crystal & space group & system & functional & remark & lowest antisite pair formation energy [eV] \\
\hline
Ba2ZnSb2 & Ibam & - & r2SCAN+rVV10 & another defect is cheaper & 3.41 \\
NaBaMn4As4 & Cmmm & - & r2SCAN & - & 0.14 \\
LaTl2Bi2 & Cmcm & - & r2SCAN+rVV10 & - & 0.85 \\
MgSb2O6 (magnesium antimonate) & P-31m & elements: metals & r2SCAN & - & 3.48 \\
Cu2SnSe2S & Cc & elements: metals & r2SCAN & - & 0.98 \\
Mn3ZnN antiperovskite & - & - & r2SCAN & - & 1.77 \\
MgCd2Te3 & Cc & - & HSE06 & - & 0.00 \\
Cu2InAlSe4 & I-4 & - & r2SCAN & - & 0.07 \\
Y5Si4 & P21/c & - & r2SCAN & another defect is cheaper & 4.01 \\
Ag2TeO4 & C2/c & - & r2SCAN & - & 2.69 \\
Cu2CdGeTe2S2 & C2 & - & r2SCAN+rVV10 & - & 0.28 \\
Fe3NiSi & C2/m & elements: metals & r2SCAN & - & 0.07 \\
VNi & I41/amd & - & r2SCAN & - & 0.13 \\
B2 TmCd & - & - & r2SCAN & - & 1.81 \\
VPd3 & Pm-3m & - & r2SCAN & - & 0.28 \\
Ni6AlGe & Fm-3m & elements: metals & r2SCAN & - & -0.18 \\